## zinc blende GeSi (F-43m), Zr-on-Ge substitution (ZrGe), modeled as ordered, 1 x 10^20 uncharged defects per cm^3, with off-centering of the zirconium atom
PBEsol (partly with r2SCAN force constants) + T-matrix and Boltzmann transport results
remark: the same calculation in r2SCAN missed its lab check; from a small supercell, whose images affect the defect strongly; the real, disordered material conducts heat much less well
κ<sub>lat</sub>(200 K): 53.6 W m-1 K-1
κ<sub>lat</sub>(400 K): 31.3 W m-1 K-1
κ<sub>lat</sub>(600 K): 23.3 W m-1 K-1

## a-Ta<sub>2</sub>O<sub>5</sub> (4.7 OH/nm²), MoO2Cl2 adsorbed on a full inhibitor layer of bis(dimethylamino)dimethylsilane (bound by SiMe2(NMe2)2 + H* → SiC4H12N* + C2H7N; 3.1 per nm²), less one molecule per cell,, 10 Pa gas pressure, 1.27 nm² cell
transition-state theory on rev-vdW-DF2//r2SCAN+rVV10 results
remark: not checked against measurements; a better pose may have been missed; one patch of a glass that a learned potential made; the slab has a lower form; with estimated vibrations
log10 θ<sub>mol</sub>,eq (fractional, non-reactive) at 400 °C: -10.4

## gaseous WF3, name: tungsten trifluoride
CCSD(T)//ωB97X-D3(BJ) results
remark: not checked against measurements; a ground state's spin is unsure
ionisation energy (vertical): 9.04 eV
vertical electron affinity: 1.27 eV
AEA: 1.31 eV

## (La, F) co-doped anatase TiO<sub>2</sub> (1 La_Ti + 1 F_O in 16 f.u.), minimum-energy configuration among those sampled, fully optimized, Pm symmetry, axes as in undistorted anatase, ordered a ≤ b
r2SCAN+rVV10 results
remark: not checked against measurements; includes local shifts around the defects
average polar displacement of Ti along a: 0.012 Å
average polar displacement of Ti along b: 0.000 Å
average c-axis polar displacement of titanium atoms: 0.000 Å

## amorphous HfO2 on amorphous Al2O3, Al atom (bonded to 3 O at 1.83 to 1.87 Å and 1 Hf at 3.09 Å; 1.5 Å from the defect's centre; 1.1 Å into the amorphous Al2O3 from the interface) at an O vacancy (charge -2; 0.5 Å into the amorphous Al2O3 from the interface) in a stack
HSE06 ΔSCF results
remark: atoms' shifts narrowly missed their lab check; one small model of the interface; the frozen core made Al's shifts 12% off in test molecules
Al 2p binding energy shift relative to the average inside the defect-free amorphous Al<sub>2</sub>O<sub>3</sub>: -1.59 eV

## Ta at the Cu(111)/TiN(111) coincidence interface with Ti-terminated TiN, Γ = 1/0.66 atoms/nm², 4:3 interface supercell, twisted by 30°, TiN lattice strained -2.4% and -2.4%
RPBE results
remark: the same calculation in r2SCAN missed its lab check; an idealized interface, with no sites tried inside the TiN; the conductor would break within itself first
Rice-Wang change in work of separation per solute atom, solute on the Cu fracture surface (negative if embrittling): 0.50 eV

## 2H-WSe<sub>2</sub>, Ti at an interstitial site (Ti<sub>i</sub>)
r2SCAN+rVV10 with HSE06 band edges results
remark: a lower state may be missing; less sure for a partly filled d or f shell
(2+/1+) thermodynamic transition level above the valence band edge: 0.90 eV
(2+/1+) thermodynamic transition level below the conduction band edge: 0.60 eV
(1+/0) thermodynamic transition level above the valence band edge: 1.50 eV
(1+/0) thermodynamic transition level below the conduction band edge: 0.01 eV

## surface reaction MoO<sub>2</sub>Br<sub>2</sub>(ads) + Si(ads) → MoO<sub>2</sub>Br(ads) + SiBr(ads) on Mo(110)
optB88-vdW//rev-vdW-DF2 results
remark: this method puts whole depositions too far uphill
surface reaction energy ΔE, each adsorbate in its own cell: 0.77 eV

## clean (110) facet of W, reaction [S]* + HfCp2Me2 → Me* + [S]Hf(C5H5)2Me* (HfCp2Me2 = bis(cyclopentadienyl)dimethylhafnium) at a full inhibitor layer of butanethiol (bound by BuSH → C4H9* + S* + ½ H2; 2.7 per nm²), 10 Pa gas pressure, 1.48 nm² cell
transition-state theory on rev-vdW-DF2//r2SCAN+rVV10 results
remark: not checked against measurements; from a constrained structure, not a true saddle; with estimated vibrations
Arrhenius activation energy referenced to the adsorbed state at 250 °C: 1.34 eV
log10 of the surface reaction rate constant relative to the adsorbed state, k in s⁻¹, T = 250 °C: -2.9
common logarithm of the rate coefficient for the reverse process (per second) at 250 °C: 11.0
log10(r<sub>fwd</sub> / s⁻¹) per site at 250 °C, reverse reaction neglected: -11.0

## (0001) facet of a graphite crystal, one impact of a neutral 5 eV Ar atom, impact at 45° to the surface normal on a slab at 0 K, incoming line at perpendicular distances of 1.90 and 0.92 Å from two uppermost C atoms, depth positive below the highest host atom and negative above
r2SCAN molecular dynamics results
remark: one trajectory, not a mean
instantaneous penetration depth of the projectile at 80.6 fs: -2.21 Å
instantaneous penetration depth of the projectile at 98.8 fs: -2.50 Å
instantaneous penetration depth of the projectile at 117 fs: -2.83 Å
instantaneous penetration depth of the projectile at 135.2 fs: -3.17 Å
instantaneous penetration depth of the projectile at 153.3 fs: -3.52 Å

## hexagonal Pd<sub>2</sub>Si (P-62m), isolated 0.9 nm thick (0001) slab, 5 layers of atoms, each face ending in palladium and silicon, cut 1.75 Å above the Pd/Si layer beneath
r²SCAN results
relaxed interlayer distance between layers 1 and 2 from the top: 1.600 Å
relaxed interlayer distance between layers 2 and 3 from the top: 1.769 Å
relaxed interlayer distance between layers 3 and 4 from the top: 1.769 Å

## SiF<sub>2</sub>(OH)<sub>3</sub>⁻ (aq), trigonal bipyramidal, S = 0
B3LYP-D4/C-PCM with no outer waters results
minimum Si–F bond length: 1.698 Å
longest Si–F bond: 1.755 Å
bond distance between silicon and the hydroxyl oxygen: 1.681 Å

## polar orthorhombic (Pca21) Hf0.5Zr0.5O2 with La on 6.25% of the cation sites and compensating vacancies on 1.56% of the O sites, (001) film at 0% biaxial strain, one quasi-random Hf15Zr15La2O63 cell, single domain, axis 1 the long one and 3 along the polarization as counted from fluorite
LDA results
remark: not checked against measurements
C44: 86 GPa
C55: 84 GPa
C66: 117 GPa

## interstitial H near the a-HfO<sub>2</sub>/a-SiO<sub>2</sub> interface, 3.8 Å from interface 1 in a-HfO<sub>2</sub>, bonded to 1 O for q = +1 and to 3 Hf for q = -1
HSE06 results
remark: one site in one model
net spin polarization N↑ − N↓ in charge state 0: 1 μB
q<sub>IAO</sub>(H), charge state 0: 0.02 e
peak single-atom spin from Hirshfeld population analysis, on H, in the 0 charge state: 0.61 μB

## gas-phase dissociative electron attachment e⁻ + AlMeBr → AlBr⁻ + CH3
ωB97M-V//ωB97X-D3(BJ) results
remark: not checked against measurements
thermodynamic threshold (T = 0 K): 1.21 eV

## Mg-doped wurtzite ZnO with Mg on 33.3% of cation sites, zero external stress, random alloy modelled by one Zn<sub>32</sub>Mg<sub>16</sub>O<sub>48</sub> SQS, no domain walls
r²SCAN results
remark: not checked against measurements
piezoelectric tensor component e<sub>33</sub>: 1.39 C/m²
piezoelectric tensor component e<sub>31</sub>: -0.63 C/m²
piezoelectric tensor component e<sub>15</sub>: -0.46 C/m²
clamped-film piezoelectric coefficient e<sub>31</sub>,f: -1.37 C/m²

## hydroxylated wurtzite ZnO(0001), with 5.6 bridging OH per nm², Si atom (in C3H9Si; bonded to 3 C, and to O of the surface) of the adsorbed product of the step O-H* + SiMe3(NMe2) → O-SiMe3* + HNMe2, coverage 0.92 per nm²
HSE06 ΔSCF on r2SCAN+rVV10 geometries results
remark: its lab check passed, but had no case like this; the slab has an unscreened polarization field; the slab's own field lowers the top's lines by roughly 0.2 eV against the substrate's; the product may have lower forms
Si 2p3/2 core ionization energy (relative to the vacuum level of the surface with no adsorbate, calibrated using one experimental peak): 104.23 eV

## amorphous In-Ga-Zn oxide (In:Ga:Zn = 2:1:1), Zn atom (bonded to 4 O; 3.82 Å from the defect) at interstitial H (charge -1; as H on metal; nearest metals Zn at 1.6 Å, In at 2.1 Å, Ga at 2.7 Å, Zn at 2.8 Å and In at 3.2 Å)
r²SCAN results
remark: such values missed their lab check; a learned potential made the glass; usually not the lowest form at this charge
⁶⁷Zn NMR quadrupolar coupling parameter C_Q: 35.7 MHz
η (EFG): 0.49

## W-site Ga in free-standing 2H-WS<sub>2</sub> single layer
dielectric-dependent range-separated hybrid r2SCAN results
remark: such values missed their lab check
(1+/0) thermodynamic transition level above the valence band edge: 0.40 eV
(1+/0) thermodynamic transition level below the conduction band edge: 2.53 eV
(+1/0) charge transition level relative to the vacuum level: -6.03 eV
(0/1-) thermodynamic transition level above the valence band edge: 1.64 eV
(0/1-) thermodynamic transition level below the conduction band edge: 1.29 eV
(0/-1) charge transition level relative to the vacuum level: -4.79 eV

## wurtzite GaN (P6<sub>3</sub>mc), As-on-N substitution neighboring an As-on-N substitution (AsN–AsN), charge +2, atom: Ga with 2 N at 1.85 Å, 2 As at 2.33 Å and 1 Ga at 2.70 Å, 2.3 Å from the defect
r²SCAN results
ground-state Bader charge of Ga: 1.26 e
change in Ga Bader charge relative to the perfect crystal: -0.35 e

## the first transition state in the aqueous cleavage of the Si-N bond of SiH-NH at a corner of the cage Si4(NH)6, whose other corners bear H (a cluster model of silicon nitride) by HF with H3O⁺, 3 further explicit waters, etchant at 1 mol/L, its parts already together, associative path; at this point: Si-F forms and 3 H transfers
ωB97M-V/SMD//B3LYP-D4 results
Si–N(leaving group) Wiberg bond index: 0.55
intrinsic atomic orbital partial charge on the central silicon atom: 1.48 e
partial charge on the leaving nitrogen from intrinsic atomic orbital analysis: -0.96 e
WBI(Si–F, forming): 0.16

## reaction Ti(CH3CH(CH3)O)3(CH3C(CH3)O)* → Ti(CH3CH(CH3)O)3* + CH3C(CH3)O* on Si-terminated C54-TiSi2(111)
harmonic transition-state theory on r2SCAN+rVV10//rev-vdW-DF2 results
remark: the same calculation in rev-vdW-DF2 missed its lab check on barriers
log10 of the rate constant of the forward reaction in s⁻¹ at 200 °C: 4.7
log10 of the rate constant of the forward reaction in s⁻¹ at 300 °C: 6.2
log10 of the rate constant of the forward reaction in s⁻¹ at 400 °C: 7.3
log10 of the reverse rate coefficient in s⁻¹ per surface site at 300 °C, for unit coverages of the reacting species: 2.6

## vapor-phase AlCl(NiPr<sub>2</sub>) splitting into neutral AlCl and NiPr<sub>2</sub> fragments
ωB97M-V//ωB97X-D3(BJ) results
remark: not checked against measurements
bond strength (BDE, 0 K): 1.64 eV

## reactant complex of the gas-phase ligand exchange Ir(MeCp)(chd) + Al(CH3)3 → Ir(CH3)(chd) + Al(MeCp)(CH3)2, singlet; chd: 1,3-cyclohexadiene
PW6B95-D3(BJ)//ωB97X-D3(BJ) results
remark: not checked against measurements
298 K enthalpy referenced to the isolated reactants: -34.5 kJ/mol

## orthorhombic CaAuAl (Pnma), r2SCAN-relaxed structure, b < a < c
r²SCAN results
areal ballistic conductance for transport normal to the (111) plane: 0.391 ×10¹⁵ S/m²

## orthorhombic Zr<sub>2</sub>CuSi<sub>4</sub> (Cmcm), geometry optimized at the r²SCAN level, axis convention c < a < b
LAK + Boltzmann transport with a constant mean free path results
remark: the same calculation in r2SCAN missed its lab check; so anisotropic that a polycrystal's value can lie far from the mean
Hall carrier density at 295 K from the absolute value of the average Hall coefficient: 0.879 ×10²² cm⁻³
Hall mobility per nanometre of carrier mean free path (T = 295 K): 3.02 cm2/V·s

## aqueous cleavage of the Si-Si bond of SiH3-SiH3 (a cluster model of silicon) by acid hydrolysis with H3O⁺, microsolvated by 3 additional H2O, c(etchant) = 1 mol/L, direct path without an adduct
DLPNO-CCSD(T)/CBS//B3LYP-D4 plus ωB97M-V/SMD solvation results
remark: this method missed its lab check; probably too high, as the hydronium must stay beside the bond
Gibbs free energy barrier at 25 °C (largest rise from the reactants or any preceding minimum): 184.8 kJ/mol
lg(k/s⁻¹) per bond from Eyring theory at 25 °C and c(etchant) = 1 mol/L: -19.6

## oxidative addition reaction RhCl(CO)<sub>2</sub> + CH<sub>4</sub> → RhH(CH<sub>3</sub>)Cl(CO)<sub>2</sub> in the gas phase
ωB97X-D3(BJ) results
Rh Hirshfeld charge (product): 0.35 e

## Bi-doped m-HfO<sub>2</sub> (P21/c), 12.5 cat% Bi, with 3.12% compensating O vacancies, zero external stress, random alloy modelled by one Hf<sub>28</sub>Bi<sub>4</sub>O<sub>62</sub> SQS
r2SCAN+rVV10 results
remark: not checked against measurements
⟨ε<sub>∞</sub>⟩: 4.72

## gaseous InMe(NMe3), name: methyl(trimethylamine)indium
ωB97X-D3(BJ) results
Hirshfeld atomic charge of In: 0.12 e
Hirshfeld charge on the CH₃ ligand: -0.30 e
Hirshfeld charge on the trimethylamine ligand: 0.17 e

## zinc-blende GaP (F-43m), Ti on Ga's site
DD-RSH-CAM results
remark: less sure for a partly filled d or f shell; this method missed its lab check
(1+/0) thermodynamic transition level above the valence band edge: 0.53 eV
(1+/0) thermodynamic transition level below the conduction band edge: 1.78 eV
(0/1-) thermodynamic transition level above the valence band edge: 1.62 eV
(0/1-) thermodynamic transition level below the conduction band edge: 0.69 eV
observed: GaP (F-43m): defect level above the valence band = 1 eV (for Ti, donor, substitutional, DLTS and DLOS), defect level above the valence band = 1 eV (for Ti, donor, Ti3+/Ti4+, Ga site, capacitance spectroscopy), defect level below the conduction band = 0.5 eV (for Ti, acceptor), defect level below the conduction band = 0.5 eV (for Ti, acceptor, substitutional, DLTS and DLOS)

## perovskite phase of AgTaO<sub>3</sub>, relaxed to zero stress, R-3c symmetry
r2SCAN+rVV10 results
remark: not checked against measurements
mean bond distance around Ag: 2.627 Å
shortest Ag–ligand distance: 2.417 Å
ECoN(Ag): 8.7
largest deviation of Ag from its ideal lattice site: 0.00 Å
mean bond distance around Ta: 1.987 Å
shortest Ta–ligand distance: 1.987 Å